Simulation summary

| Crystal | Space group | Case | Functional | Remark | Result |
|---|---|---|---|---|---|
| Cd2SeTe | Pmn21 | - | DFT (PBEsol) | - | density 5.758 g/cm³; mean distance to the nearest neighbour 2.678 Å; lattice constant a 4.447 Å; lattice constant b 7.699 Å; lattice constant c 7.267 Å; mean distance from the Cd site to its 4 nearest neighbours 2.727 Å |
| In2GaAlN4 | #121 | - | DFT (PBE) | - | volume 13.4 Å³ per atom |
| ZnSiO3 | R32 | +4.5% uniaxial strain along [11-20] | r2SCAN meta-GGA | - | theoretical band gap 3.68 eV |
| D022 niobium trialuminide | #139 | under biaxial strain of +2.25% in the (001) plane, other dimensions fixed | DFT (PBEsol) | - | mean distance to the nearest neighbour 2.766 Å; shortest distance from Al to its first shell of neighbours 2.766 Å; longest distance from Al to its first shell of neighbours 2.901 Å |
| RuCuAl | #156 | at p = 9 GPa | r2SCAN meta-GGA | - | density of states within about 0.2 eV of the Fermi level 0.674 states/eV per atom; mean Fermi velocity 3.177 10⁵ m/s |
| W2Mo2S7Se | #8 | under biaxial strain of -1.2% in the (100) plane | PET-OMat-S+D3(BJ) (machine-learned potential) | - | energy relative to the unstrained cell 4.123 meV/atom; mean in-plane stress, positive in tension -3.195 GPa |
| Fe2Co | #155 | under biaxial strain of -0.75% in the (0001) plane | PET-MAD-S 1.6 (machine-learned potential) | - | energy relative to the unstrained cell 2.088 meV/atom; mean in-plane stress, positive in tension -4.588 GPa |
| CrTaN2 | #8 | - | r2SCAN meta-GGA | not the ground state | magnetic moment 0.74 μB per atom |